{"formula": "reaction Mo(CH2CHCH2)Cp(CO)2* → Mo(CH2CHCH2)Cp(CO)* + CO* on Mo(321) precovered with 1.8 CH2CHCH2 per nm²", "case": "1.67 nm² of surface per periodic cell", "xc": "harmonic transition-state theory on rev-vdW-DF2", "remark": "this method missed its lab check on clean surfaces' barriers; the layer rearranges into a higher form than its reference, and a lower one may exist; the search may have missed a lower arrangement of the layer; may be too fast, as any rise to the separated fragments isn't counted", "log10 of the reaction probability per collision from the gas (300 °C, if the layer doesn't block it)": 0.0}
{"formula": "elementary step HI_ad → H_ad + I_ad on the Rh(111) surface in the presence of 3.0 coadsorbed CH₂CHCH₂ per nm²", "case": "1.01 nm² of surface per periodic cell", "xc": "harmonic transition-state theory on RPBE//rev-vdW-DF2", "remark": "any barrier to entering the layer is left out; the saddle is mainly another motion than the bond's breaking", "log10 of the reaction probability per collision from the gas (300 °C, if the layer doesn't block it)": -4.4}
{"formula": "cleavage of SiI₃N(C(CH₃)(NCH(CH₃)₂))(CH(CH₃)₂)* into N,N'-diisopropylacetamidinate (iPr-amd*) and SiI₃* on Ni/Si-terminated NiSi(010) in the b < a < c setting", "case": "iPr-amd: N,N'-diisopropylacetamidinate", "xc": "harmonic transition-state theory on rev-vdW-DF2", "remark": "this method missed its lab check on barriers; the surface itself rearranges; a lower path, on which other bonds change too, may exist; only an estimate, as no saddle converged; further bonds break past the saddle", "log10 of the reaction probability per collision from the gas (300 °C)": -3.6}
{"formula": "conversion of adsorbed CH₃CH₂OH to adsorbed CH₂CH₂OH plus adsorbed hydrogen on Ru(0001) covered beforehand by 0.6 p-cymene per nm²", "case": "1.59 nm² cell, cymene: p-cymene", "xc": "harmonic transition-state theory on RPBE//rev-vdW-DF2", "remark": "any barrier to entering the layer is left out", "log10 of the reaction probability per collision from the gas (300 °C, if the layer doesn't block it)": -12.2}
{"formula": "reaction Ir(hfac)(CO)₂* → Ir(CF₃C(O)CC(CF₃)O)(CO)₂* + H* on Ir(111) precovered with 11.2 Al per nm²", "case": "1.61 nm² cell, hfac: hexafluoroacetylacetonate", "xc": "harmonic transition-state theory on optB88-vdW//rev-vdW-DF2", "remark": "the same calculation in rev-vdW-DF2 missed its lab check on clean surfaces' barriers; the surface itself rearranges; the layer rearranges into a higher form than its reference, and a lower one may exist; the search may have missed a lower arrangement of the layer; only an estimate, as no saddle converged; may be too fast, as any rise to the separated fragments isn't counted; further bonds break past the saddle", "log10 of the reaction probability per collision from the gas (300 °C)": 0.0}
{"formula": "transfer of one chlorine atom from NiCl₂* to the surface, leaving NiCl*, on NiAl(110) (Al/Ni-terminated, 5.3 preadsorbed C₂H₅/nm²)", "case": "0.94 nm² of surface per periodic cell", "xc": "harmonic transition-state theory on rev-vdW-DF2", "remark": "this method missed its lab check on clean surfaces' barriers; the layer has a lower arrangement that the search missed; the saddle has no imaginary mode on a rigid slab; counts from the reactant's rearranged layer; the top may be too high, as its layer is in a higher form than the reactant's", "log10 of the reaction probability per collision from the gas (300 °C, if the layer doesn't block it)": 0.0}
{"formula": "the reaction Mo((CH3)3CN)2(N(CH3)2)2* → Mo(CH3C(CH2)(CH3)N)((CH3)3CN)(N(CH3)2)2* + H* on Si-terminated tetragonal MoSi2(112) precovered with 19.4 Mo per nm²", "case": "1.65 nm² cell", "xc": "harmonic transition-state theory on optB88-vdW//rev-vdW-DF2", "remark": "the same calculation in rev-vdW-DF2 missed its lab check on clean surfaces' barriers; may be too fast, as any rise to the separated fragments isn't counted", "log10 of the reaction probability per collision from the gas (300 °C)": 0.0}
{"formula": "reaction Ru(chd)(CO)3* → Ru(CO)3* + chd* on Al-terminated RuAl(100) precovered with 1.9 CH3CH(CH2)CH3 per nm²", "case": "1.61 nm² cell, chd: 1,3-cyclohexadiene", "xc": "harmonic transition-state theory on rev-vdW-DF2", "remark": "this method missed its lab check on clean surfaces' barriers; a lower path may have been missed; any barrier to entering the layer is left out; DFT didn't follow the whole path; may be too fast, as any rise to the separated fragments isn't counted", "log10 of the reaction probability per collision from the gas (300 °C, if the layer doesn't block it)": -0.1}